DFT results

Compound; Space group; System; Method; Result; expt.
TiAl; P-6m2; -; LAK; atomic volume 16.9 Å³/atom; -
B₃P₂N; Cmc2₁, orthorhombic; -; GFN1-xTB (tight binding); "hole effective mass (harmonic mean over directions) 0.383 m0; polycrystalline shear modulus in the Voigt-Reuss-Hill approximation 164.4 GPa; modulus of elasticity (Hill average) 388.6 GPa; Poisson's ratio from the Hill-averaged bulk and shear moduli 0.182; theoretical Vickers hardness (Hv, empirical model) 24.83 GPa"; -
ordered In₀.₅Al₀.₅N; P3m1, trigonal; -; DFT (LDA); atomic volume 12.7 Å³/atom; -
Pb₂Se₂VO₈Cl; P2₁, monoclinic; at 4 GPa; DFT (r2SCAN); theoretical band gap 1.30 eV; Pb2Se2VO8Cl (monoclinic) at ambient pressure: band gap = 2.41 eV
Mg2Pb; Fm-3m; -1% uniaxial strain along [110]; DFT-PBEsol; wavenumber of the lowest-lying optical phonon at the Brillouin zone centre (negative if imaginary) 172.0 cm⁻¹; -
NiCoHfSi₂; I4̄m2, tetragonal; -; PET-OMat-S (machine-learned potential); compression modulus 179 GPa; -
BiSbSe₂Te; -; free-standing 2D crystal; revPBE; theoretical band gap 0.96 eV; -
ordered Zr₀.₇₅Hf₀.₂₅O₂; P4̄m2, tetragonal; +2% biaxial strain in the (001) plane; PET-OMat-S (machine-learned potential); atomic volume 11.9 Å³/atom; -
Au4BN2Cl; P4/mmm; -; SCAN; theoretical band gap 0.00 eV; -
TiSiO₄; P2, monoclinic; -; DFT-PBE; formation energy -2.91 eV per atom; -
WMoSe3Te; P3m1; -1.5% uniaxial strain along [1-100]; PET-OMat-S+D3(BJ) (machine-learned potential); "strain energy per atom 2.338 meV per atom; stress along the uniaxial loading direction (positive for tension) -2.389 GPa"; -
PbSnO2; -; sheet; DFT-PBE; theoretical direct band gap 2.566 eV; -